First-principles data

Q: What does HSE06-D3(BJ)//r2SCAN+rVV10 give for the reaction Mg-O-H* + TiCl4 → Mg-O-TiCl3* + HCl (next cycle's ligand exchange; following O-H* + MgCp2 → O-Mg(C5H5)* + CpH and then O-Mg(C5H5)* + H2O → O-Mg(OH)* + CpH; the grafted Mg is bonded to two O and one OH of the surface) on α-cristobalite SiO2(101) with 4.9 single silanols per nm² (1.63 nm² cell) (remark: the reference surface relaxed to a lower form; the starting fragment isn't quite the equation's)?
A: The calculated band gap of the thin slab before the reaction step (surface states included) is 6.61 eV, the position of the slab's highest filled level on the vacuum scale prior to the reaction step is -7.90 eV, the E_LUMO − E_vac of the slab before reaction is -1.28 eV, the calculated gap between the highest occupied and lowest unoccupied levels of the thin slab at the transition state (surface states included) is 3.73 eV, the calculated thin-slab band gap including surface states after the reaction and removal of any gaseous product is 5.47 eV and the highest occupied level of the slab relative to the vacuum level after the reaction and removal of any gaseous product is -8.70 eV.

Q: What does DFT-PBEsol give for antisite disorder in CoSi2 (Fm-3m) (long-range order parameter 0.74, where 1 is ordered and 0 random, begun with parallel moments) (remark: not fully relaxed)?
A: The minimum Co–Co nearest-neighbor distance is 2.23 Å, the smallest separation between any cobalt atom and its nearest silicon neighbour is 2.13 Å and the minimum Si–Si nearest-neighbor distance is 2.34 Å.

Task: estimate the DFT-r2SCAN result for Y on Al's site next to interstitial O in α-Al2O3 (R-3c) (charge 0, C1 symmetry, local vibrational mode: the highest of 2, mainly a stretch of O-O) (remark: its lab check passed, but had no case like this).
Answer: harmonic wavenumber 1109 cm-1, harmonic vibrational frequency with ¹⁸O substituted for ¹⁶O at the defect O atom 1075 cm-1 and harmonic vibrational frequency with one ¹⁶O atom 1.42 Å from the defect's O replaced by ¹⁸O 1084 cm-1

Task: estimate the DD-RSH-CAM result for the point defect Nᵢ in Mg₃CdTe₄ (P-43m, #215) (atomically ordered alloy) (remark: a lower state may be missing; spin-orbit coupling matters here, and is left out; this method missed its lab check).
Answer: (+2/+1) level relative to the valence band maximum 0.43 eV, (+2/+1) level's depth below the conduction band minimum 2.92 eV, (+1/0) level relative to the valence band maximum 0.85 eV, (+1/0) level's depth below the conduction band minimum 2.51 eV, (0/−1) level relative to the valence band maximum 1.84 eV and (0/−1) level's depth below the conduction band minimum 1.51 eV

Task: estimate the harmonic transition-state theory on RPBE//rev-vdW-DF2 result for the reaction TiCpCl3* + H* → TiCpCl2* + HCl* on Si/Ti-terminated Ti5Si3(0001) (remark: the program warned about an electronic state; the path's real top is probably higher; only an estimate, as no saddle converged).
Answer: log10 of the forward reaction rate per site in s⁻¹ at unit coverages and 200 °C -6.1, log10 of the forward reaction rate per site in s⁻¹ at unit coverages and 300 °C -2.6 and log10 of the forward reaction rate per site in s⁻¹ at unit coverages and 400 °C -0.1

Q: What does transition-state theory on HSE06-D3(BJ)//r2SCAN+rVV10 with a CCSD(T) cluster correction give for the reaction N-SiH2(NH2)* + NH3 → N-SiH(NH2)2* + H2 (co-reactant's ligand exchange; following N-H* + SiH2(NEt2)2 → N-SiH2(NEt2)* + HNEt2 and then N-SiH2(NEt2)* + NH3 → N-SiH2(NH2)* + HNEt2; the grafted Si is bonded to one NH of the surface) on β-phase Si₃N₄(0001) at coverages of 6.0 NH₂ nm⁻² and 6.0 NH nm⁻² (1.50 nm² surface cell) (remark: r2SCAN+rVV10 missed its lab check on barriers)?
A: The log10 of the first-order rate constant in s⁻¹ for barrier crossing from the adsorbed state at 300 °C is -2.8 and the log10 of the first-order rate constant in s⁻¹ for barrier crossing from the adsorbed state at 400 °C is -0.8.

Q: What does r2SCAN ΔSCF on r2SCAN+rVV10 geometries give for a C atom (in C2H6N; bonded to 3 H and N; one of 2 alike) of the adsorbed product of the step Sn(NMe2)4 → Sn(NMe2)3* + NMe2* on clean (100)-oriented TiN surface (coverage = 0.86/nm2) (remark: its lab check passed, but had no case like this; the product may have lower forms; the hole is probably overscreened in this small cell)?
A: The E_B(C 1s) (E_F = 0, calibrated to one experimental line) is 286.20 eV.

Q: What does DFT-HSE06 give for the point defect Sr(Ga) in β-gallium sesquioxide (C2/m, #12) (Ga site in a shell of 6 O, mean radius 2.00 Å, charge states +1 and 0 with net moments of 2 μB and 1 μB respectively, the 0 state being metastable) (remark: the same atoms are lower as another defect; from an extrapolated curve; such values missed their lab check)?
A: The energy released on relaxing charge state +1 from the equilibrium geometry of charge state 0 to its own is 1.03 eV and the Huang–Rhys factor for lattice relaxation after the charge-state change 0 → +1, evaluated in charge state +1 is 27.

Task: estimate the optB88-vdW//rev-vdW-DF2 result for the reaction H2O* + O* → 2 OH* on Si-terminated TaSi2(10-12) precovered with 11.8 O per nm² (1.53 nm² surface supercell) (remark: not checked against measurements; the surface itself rearranges; the layer rearranges into a lower form than its reference; the layer has a lower arrangement that the search missed).
Answer: ΔE_r (each adsorbed species calculated separately) -2.16 eV

Q: What does DFT-r2SCAN give for S substituting for Ni at the coincidence interface of Si-terminated NiSi2(111) with N-terminated TiN(111) (most stable site, one solute atom per 0.88 nm², matched at 7:12 surface cells, rotated by 10.9°, TiN strained by -2.8% and -2.8%) (remark: an idealized interface, with no sites tried inside the TiN)?
A: The shortest S–Si interatomic distance involving the solute is 2.25 Å, the shortest S–N interatomic distance involving the solute is 2.95 Å, the net Bader charge of the S solute is -1.38 e and the V_Voronoi of the S solute is 16.8 Å³.

Q: What does DD-r2SCAN give for the point defect Co(Zn) in cubic zinc telluride (lowest-energy configuration for each charge state) (remark: not checked against measurements)?
A: The relaxation volume in charge state 0 is -1.6 Å³, the dE_f/dε for biaxial strain in the (001) plane, tension positive, q = 0 is 5 meV/% and the dE_f/dε (uniaxial stress ∥ [110], tensile ε > 0, q = 0) is 2 meV/%.

Q: What does transition-state theory with Eckart tunneling on ωB97M-V//ωB97X-D3(BJ) give for the bimolecular gas-phase insertion step SiHCl + SiF₄ → SiHClFSiF₃ (remark: this method missed its lab check on rates; may be far slower at low pressure)?
A: The log10 of the fraction of collisions leading to reaction at 100 °C (high-pressure limit) is -9.6, the log10 of the fraction of collisions leading to reaction at 200 °C (high-pressure limit) is -8.5, the log10 of the fraction of collisions leading to reaction at 300 °C (high-pressure limit) is -7.7 and the log10 of the fraction of collisions leading to reaction at 400 °C (high-pressure limit) is -7.2.

Task: estimate the LAK on r2SCAN geometries result for an In atom (bonded to 5 O; to 6 O without the defect; 2.99 Å from the defect) at interstitial H (charge -1; as a hydroxyl; nearest metals In at 2.5 Å, In at 2.6 Å, In at 2.6 Å, In at 2.7 Å and In at 3.0 Å) in amorphous In₂O₃ (remark: such values missed their lab check, which had only other elements; a learned potential made the glass; it may ionize in a larger cell; metals trap two of the electrons, and in HSE06 such forms are almost never as stable as charge +1; includes a lasting rearrangement of the glass; the sign means little, as η is near 1).
Answer: quadrupole coupling constant C_Q of ¹¹⁵In 191 MHz

Task: estimate the PBEsol with a finer k-mesh on r2SCAN+rVV10 geometries result for a shorted capacitor of wurtzite AlN (0001) between Ti-ended TiN(111) electrodes (8 cation planes thick, rock-salt TiN strained to fit the film, abrupt single-domain model, with 2/3 N added for each outermost cation at its top interface) (remark: not checked against measurements; an electrode reconstructed).
Answer: ΔE (P_up state minus P_down state) -3.31 J/m2

Q: What does DFT-r2SCAN give for an In atom (bonded to 6 O; to 5 O without the defect; 2.51 Å from the defect) at interstitial H (charge -1; as a hydroxyl; nearest metals Ga at 2.3 Å, Ga at 2.4 Å, In at 2.5 Å, Ga at 2.6 Å and In at 2.9 Å) in amorphous In-Ga-Zn oxide (In:Ga:Zn = 1:2:1) (remark: such values missed their lab check, which had only other elements; a learned potential made the glass; metals trap two of the electrons, and in HSE06 such forms are almost never as stable as charge +1; includes a lasting rearrangement of the glass)?
A: The quadrupole coupling constant C_Q of ¹¹⁵In is 231 MHz and the EFG tensor asymmetry is 0.46.

Task: estimate the TASK on r2SCAN geometries result for InSb (F-43m) with Si on 6.25% of the Sb sites (9.0×10²⁰ cm⁻³) (periodic array of neutral dopants, at the undoped r2SCAN+rVV10 lattice, no spin-orbit coupling) (remark: the same calculation in HSE06 missed its lab check).
Answer: doping-induced increase in optical bandgap 0.638 eV, free-hole optical mass m_opt 0.388 m₀ and Drude plasma frequency 1.79 eV